Ni(PF3)4/SiH3Cl thermal ALD of NiSi (Ni(PF3)4 dosed first) on Ni/Si-terminated NiSi(111), doses: 10 Pa for 2 s then 100 Pa for 10 s, with 5 s purges by a mean-field microkinetic model on optB88-vdW//rev-vdW-DF2 (worse than guessing on published processes) (remark: this model missed its lab check; no growth of NiSi; that may be false, as this functional puts deposition too far uphill) => net per-cycle Ni growth at 300 °C 0.00 atoms/nm², net per-cycle Si growth at 300 °C 0.00 atoms/nm², net per-cycle Ni growth at 400 °C 0.00 atoms/nm², net per-cycle Si growth at 400 °C 0.0050 atoms/nm²
β-Ga2O3 in C2/m, Mg on Ga's site next to a vacancy of O, charge 0, spin 1/2, on the O site with 3 Ga at a mean 1.91 Å and the Ga site with 6 O at a mean 2.00 Å, about C1 symmetry, nucleus: O with 4 Ga at 1.87 to 2.07 Å, 1.87 Å from the atom with the most spin by HSE06 (remark: this charge is never the stable one) => p contribution to the site's PAW-sphere spin magnetisation 0.032 electrons
gas-phase reaction Al(SiH3)Cl2 → Al(SiH3)Cl + Cl by a collision-limit estimate on ωB97M-V//PBE0-D3(BJ) (remark: not checked against measurements) => log10 of an upper bound on the high-pressure rate constant in s⁻¹ at 200 °C -36.5, log10 of an upper bound on the high-pressure rate constant in s⁻¹ at 300 °C -27.1, log10 of an upper bound on the high-pressure rate constant in s⁻¹ at 400 °C -20.5
the gas-phase oxidative addition Rh(acac) + H2 → RhH2(acac), acac: acetylacetonate by ωB97X-D3(BJ) (remark: a ground state's spin is unsure) => Hirshfeld charge of Rh in the first reactant 0.36 e